Simulation summary

Crystal & Space group & System & Functional & Calculated band gap [eV] \\
\hline
In0.104Ga0.896Se & P63/mmc & random alloy & HSE & 1.79 \\